Simulation summary

oxygen vacancy with an added nitrogen atom near the interface of amorphous Al2O3 deposited on β-Ga2O3(-201), at a depth of 1.1 Å in amorphous Al2O3 from interface 1; r2SCAN (remark: one site in one model; shallow levels aren't counted; a more oxidized form may be more stable); stable charge with the Fermi level at the VBM of β-Ga2O3: 3 e; stable charge with the Fermi level at the CBM of β-Ga2O3: -1 e